Calculated properties

compound & space group & system & method & remark & result \\
\hline
Ni(CO)$_4$_ads → Ni(CO)$_3$_ads + CO_ads on the Al/Ni-terminated (110) face of NiAl (areal density of preadsorbed Ni = 22.4 nm⁻²) & - & 0.94 nm² cell & rev-vdW-DF2 & this method missed its lab check on clean surfaces' barriers; the surface itself rearranges; an adsorbed state may be short-lived; it may split as it lands & E$_a$ from the adsorbed reactant 0.35 eV \\
wurtzite ZnO & P63mc & Zr on Zn's site, in the growth that favours it most, with chemical potentials relative to the elements of -4.68 eV for Zr and 0 eV for Zn & r²SCAN with HSE06 band edges & not checked against measurements & defect formation energy of the +2 charge state for E$_F$ at the valence band edge -3.31 eV; formation energy for E$_F$ in the middle of the band gap -0.77 eV \\
In-Ga-Zn oxide (amorphous, 2:1:2 metal atomic ratio) & - & Ga atom (bonded to 4 O; 3.56 Å from the defect) (the higher in coupling of 2 such) at an O vacancy holding one H (charge +1; as H on metal; the missing O was bonded to 1 In and 2 Ga; nearest metals Ga at 2.1 Å, Ga at 2.4 Å, In at 2.7 Å, Zn at 3.2 Å and Zn at 3.2 Å) & LAK on r²SCAN geometries & such values missed their lab check; a learned potential made the glass; the sign means little, as η is near 1 & ⁷¹Ga NMR quadrupolar coupling parameter C_Q 16.8 MHz \\
pristine W(110) & - & reaction [C5H13O2Si]* + Ru(tmm)(CO)3 → [C5H13O2Si]Ru(tmm)(CO)2* + CO (Ru(tmm)(CO)3 = tricarbonyl(trimethylenemethane)ruthenium) at a full inhibitor layer of trimethoxy(propyl)silane (bound by Si(nPr)(OMe)3 → SiC5H13O2* + CH2O* + ½ H2; 2.0 per nm²), 1.48 nm² cell, gas at 10 Pa & transition-state theory on r²SCAN+rVV10 & not checked against measurements; an unconfirmed saddle; the separated products may be too high; with estimated vibrations & log10(net TOF / s⁻¹) at 150 °C, without competing reactions -19.1; log10(net TOF / s⁻¹) at 250 °C, without competing reactions -15.4; log10(net TOF / s⁻¹) at 350 °C, without competing reactions -13.0 \\